DFT results

Formula, Space group, Theory, Result
SrBe(OH)4, "Cc, No. 9", r2SCAN+rVV10, mass density 3.18 g/cm³; E_hull (compound itself excluded from the hull) 35 meV/atom; atomization energy per atom 4.57 eV/atom
Sr3Ni2O5, "Immm, No. 71", r2SCAN+U, mass density 5.64 g/cm³; E_hull (compound itself excluded from the hull) 96 meV/atom
K3AgBr4, Pm-3m, r2SCAN+rVV10, mass density 3.58 g/cm³; E_hull (compound itself excluded from the hull) 68 meV/atom; atomization energy per atom 3.01 eV/atom
LiUSb2, "P4/nmm, No. 129", r2SCAN+rVV10, mass density 8.20 g/cm³; atomization energy per atom 3.95 eV/atom; total DOS at the Fermi energy 0.451 per eV per atom
Pt3Cu9Al4, "P-43m, No. 215", GGA-PBE, mass density 9.91 g/cm³; E_hull (compound itself excluded from the hull) 57 meV/atom; atomization energy per atom 4.26 eV/atom; total DOS at the Fermi energy 0.32 per eV per atom
Ba2SrMoO6, "Fm-3m, No. 225", GGA-PBE, mass density 5.67 g/cm³; E_hull (compound itself excluded from the hull) 1 meV/atom; atomization energy per atom 5.64 eV/atom
Co3MnO6, R3, r2SCAN+U, mass density 5.96 g/cm³; E_hull (compound itself excluded from the hull) 86 meV/atom
Pt4CuAl3, "Cmmm, No. 65", GGA-PBE, mass density 13.35 g/cm³; atomization energy per atom 5.36 eV/atom; total DOS at the Fermi energy 0.22 per eV per atom